Calculated properties

When B$_2$C$_{14}$CsLi in Pmmm is calculated with r²SCAN, the shear modulus G is 74 GPa and the modulus of elasticity in tension is 182 GPa.

When K$_2$C$_2$O$_4$·H$_2$O in C2/c is calculated with r²SCAN, the bulk modulus is 27 GPa.

When Ac$_2$GeMgO$_6$ (31$\bar{2}$) in C2/m is calculated with r²SCAN, the surface formation energy is 1.50 J/m^2.

When Cl$_4$LiNd (112) in I4$_1$/a is calculated with r2SCAN+rVV10, the surface formation energy is 0.38 J/m^2.

When Ag$_3$In$_2$Mn in Pm is calculated with r²SCAN, the cell volume per atom is 18.7 Å3/atom.

We ran HSE06 on YAsO4 in P4/nbm and found that its minimum direct CB1–CB2 splitting near the CBM (HSE06, up to 5 eV) is 1.34 eV.

We ran r2SCAN+U on IrMo$_4$O$_{12}$Sc in Cmm2 and found that its cell volume per atom is 11.4 Å3/atom.

When Cu2TiTeS2 in P-3m1 is calculated with r²SCAN (remark: the magnetic order is undecided), the highest magnetic moment on any atom is 0.63 μ_B, the saturation magnetization is 0.08 T, the abs(P(E$_F$)) is 74 % and the ferromagnetic stabilization energy relative to the lowest competing magnetic order is 0.0 meV per magnetic atom.

We ran r²SCAN on a (11-20)-oriented PrMo6S8 surface in R-3 (remark: on (11−20), nearest to Mo and S) and found that its r2SCAN dissociative adsorption energy of CH$_4$ (adjacent fragments) is 0.98 eV.

When Rb4(SO4)Te in Pmc21 is calculated with HSE06, the magnetization M is 0.00 μB per atom.

We ran the study of adsorption in HSE06 (starting from r2SCAN's structures) on Bi$_3$O$_6$Sr$_2$ (010) in Amm2 (slab: large) and found that its E$_{ads}$(H) from HSE06 is -0.67 eV.

We ran HSE06 on La$_2$Mo$_2$O$_9$ in P1 and found that its magnetization M is 0.00 μB per atom.